| Crystal | Space group | Functional | ΔH_f [eV atom⁻¹] |
|---|---|---|---|
| monoclinic Ag2SnTe2 | C2/c, monoclinic | r2SCAN+rVV10 | -0.06 |
| KH2TeCl8 | P-1 | r2SCAN+rVV10 | -0.92 |
| orthorhombic In2MnRh3 | Cmmm, orthorhombic | r²SCAN | -0.53 |
| orthorhombic Be5Co6Si | Cmmm, orthorhombic | r²SCAN | -0.31 |
| tetragonal BaNi8P4 | I4/m, tetragonal | r²SCAN | -0.67 |
| orthorhombic Ti2Zr | Cmcm, orthorhombic | r²SCAN | 0.05 |
| orthorhombic CdGeSr | Pnma, orthorhombic | r²SCAN | -0.56 |
| monoclinic Br9NpSe | P21/m, monoclinic | r2SCAN+rVV10 | -0.78 |